Computed values

r²SCAN predicts that YRhAuAg in Pmmm has an electron-phonon coupling constant λ of 0.075 and an electrons' mean free path at 300 K of 57.01 nm.
r²SCAN predicts that Y3Ir2Cu in P4/mmm (remark: doubtful) has an electron-phonon coupling constant λ of 0.280.